Computed values

Task: estimate the r2SCAN+U result for Li2SrUCl8 in Cmmm.
Answer: net magnetization 0.070 T

Task: estimate the r2SCAN+U result for EuNiAtO6 in No. 149.
Answer: net magnetization 0.77 T

Q: What does r2SCAN+U+rVV10 give for NiF3 in No. 10?
A: The net magnetization is 0.44 T.

Task: estimate the r2SCAN result for Ag3CdCl6 in No. 14.
Answer: net magnetization 0.045 T and spin polarization at EF -41 %

Q: What does r2SCAN+U+rVV10 give for NaScVBr6 in No. 163?
A: The net magnetization is 0.14 T.

Q: What does r2SCAN give for La3InSi in No. 42?
A: The net magnetization is 0.059 T and the spin polarization at EF is 28 %.

Task: estimate the r2SCAN result for Mg4Ni3Cu in P4/mmm.
Answer: net magnetization 0.066 T and spin polarization at EF -5 %

Q: What does r2SCAN give for Ni3S in No. 5?
A: The net magnetization is 0.080 T and the spin polarization at EF is -31 %.